Simulation summary

Q: What does PBEsol on rescaled r²SCAN geometries give for a free-standing 0.44 nm diameter [0001] nanowire of TaN (P-6m2) (4 atoms per repeat, as Ta2N2) (remark: not checked against measurements)?
A: The energy per atom relative to the bulk crystal at 0 K is 2.316 eV atom⁻¹ and the (E − E_bulk)/A at 0 K (A the nominal surface area) is 3.79 J/m2.

Q: What does r2SCAN give for a free-standing 0.37 nm thick (101) film of dimolybdenum nitride (Mo2N) (I4_1/amd) (6 atomic planes, both surfaces truncated at the Mo plane 0.94 Å above the next Mo/N plane) (remark: not checked against measurements; magnetic here, unlike the bulk, perhaps spuriously)?
A: The energy per atom relative to the bulk crystal at 0 K is 1.165 eV atom⁻¹ and the (E − E_bulk)/A at 0 K (A the nominal surface area) is 2.92 J/m2.

Q: What does r2SCAN give for a free-standing 1.32 nm diameter [010] nanowire of titanium disilicide (TiSi2) (Fddd) (axes chosen so that a < b < c, 81-atom Ti27Si54 repeat unit) (remark: not checked against measurements; partly reconstructed from the ideal cut)?
A: The energy per atom relative to the bulk crystal at 0 K is 0.510 eV atom⁻¹ and the (E − E_bulk)/A at 0 K (A the nominal surface area) is 1.93 J/m2.

Task: estimate the RPBE on rescaled r²SCAN geometries result for a free-standing 0.35 nm thick (10-10) film of VSi2 (P6222) (5 atomic layers, both faces Si-terminated and cut 0.64 Å above the next Si layer) (remark: not checked against measurements).
Answer: excess energy with respect to bulk at 0 K with diamond-cubic silicon as the reference for surplus atoms 0.678 eV atom⁻¹ and surface energy per nominal area at 0 K (excess atoms referenced to diamond-cubic Si) 1.48 J/m2

Q: What does RPBE on rescaled r²SCAN geometries give for a free-standing 0.82 nm diameter [110] nanowire of molybdenum disilicide (MoSi2) (I4/mmm) (modeled as a periodic Mo6Si12 cell of 18 atoms) (remark: not checked against measurements)?
A: The energy per atom relative to the bulk crystal at 0 K is 0.765 eV atom⁻¹ and the (E − E_bulk)/A at 0 K (A the nominal surface area) is 1.85 J/m2.

Task: estimate the RPBE on rescaled r²SCAN geometries result for a free-standing 0.72 nm thick (100) film of nickel disilicide (NiSi2) (Fm-3m) (5 atomic planes thick, silicon outermost on each side) (remark: not checked against measurements).
Answer: excess energy with respect to bulk at 0 K with diamond-cubic silicon as the reference for surplus atoms 0.320 eV atom⁻¹ and surface energy per nominal area at 0 K (excess atoms referenced to diamond-cubic Si) 1.37 J/m2

Task: estimate the RPBE on rescaled PBEsol geometries result for a free-standing 1.31 nm diameter [110] nanowire of cobalt aluminide (CoAl) (Pm-3m) (modeled as a periodic Al24Co24 cell of 48 atoms) (remark: not checked against measurements).
Answer: energy per atom relative to the bulk crystal at 0 K 0.526 eV atom⁻¹ and (E − E_bulk)/A at 0 K (A the nominal surface area) 2.37 J/m2

Q: What does RPBE on rescaled r²SCAN geometries give for a free-standing 0.67 nm thick (100) film of niobium phosphide (NbP) (I4_1md) (4-layer slab) (remark: not checked against measurements)?
A: The energy per atom relative to the bulk crystal at 0 K is 0.712 eV atom⁻¹ and the (E − E_bulk)/A at 0 K (A the nominal surface area) is 2.35 J/m2.

Task: estimate the PBEsol on rescaled r²SCAN geometries result for a free-standing 0.21 nm thick (110) film of IrAl (Pm-3m) (1 atomic layer) (remark: not checked against measurements).
Answer: energy per atom relative to the bulk crystal at 0 K 1.883 eV atom⁻¹ and (E − E_bulk)/A at 0 K (A the nominal surface area) 2.39 J/m2

Task: estimate the r2SCAN result for a free-standing 1.81 nm thick (111) film of tantalum metal (Ta) (Im-3m) (19-layer slab) (remark: not checked against measurements; magnetic here, unlike the bulk, perhaps spuriously).
Answer: energy per atom relative to the bulk crystal at 0 K 0.364 eV atom⁻¹ and (E − E_bulk)/A at 0 K (A the nominal surface area) 2.92 J/m2

Q: What does r2SCAN give for a free-standing 1.19 nm diameter [100] nanowire of titanium mononitride (TiN) (Fm-3m) (modeled as a periodic Ti25N25 cell of 50 atoms) (remark: not checked against measurements)?
A: The energy per atom relative to the bulk crystal at 0 K is 0.358 eV atom⁻¹ and the (E − E_bulk)/A at 0 K (A the nominal surface area) is 1.80 J/m2.

Q: What does RPBE on rescaled r²SCAN geometries give for a free-standing 4.1 nm thick (0001) film of Os (P63/mmc) (19 atomic layers) (remark: not checked against measurements)?
A: The energy per atom relative to the bulk crystal at 0 K is 0.120 eV atom⁻¹ and the (E − E_bulk)/A at 0 K (A the nominal surface area) is 2.77 J/m2.

Task: estimate the r2SCAN result for a free-standing 0.96 nm diameter [0001] nanowire of Pd2Si (P-62m) (18 atoms per repeat, as Pd12Si6) (remark: not checked against measurements).
Answer: energy per atom relative to the bulk crystal at 0 K 0.664 eV atom⁻¹ and (E − E_bulk)/A at 0 K (A the nominal surface area) 1.81 J/m2

Task: estimate the r²SCAN on rescaled PBEsol geometries result for a free-standing 1.01 nm diameter [100] nanowire of platinum (Pt) (Fm-3m) (21 atoms per unit cell) (remark: not checked against measurements).
Answer: energy per atom relative to the bulk crystal at 0 K 0.811 eV atom⁻¹ and (E − E_bulk)/A at 0 K (A the nominal surface area) 2.16 J/m2

Q: What does PBEsol on rescaled r²SCAN geometries give for a free-standing 0.27 nm thick (110) film of iridium (Ir) (Fm-3m) (2-layer slab) (remark: not checked against measurements)?
A: The energy per atom relative to the bulk crystal at 0 K is 1.543 eV atom⁻¹ and the (E − E_bulk)/A at 0 K (A the nominal surface area) is 2.38 J/m2.

Task: estimate the r²SCAN on rescaled PBEsol geometries result for a free-standing 1.06 nm thick (10-10) film of cobalt (Co) (P6_3/mmc) (10 atomic layers thick, outermost Co layer on each side 0.71 Å from the subsurface layer before relaxation) (remark: not checked against measurements).
Answer: energy per atom relative to the bulk crystal at 0 K 0.289 eV atom⁻¹ and (E − E_bulk)/A at 0 K (A the nominal surface area) 2.34 J/m2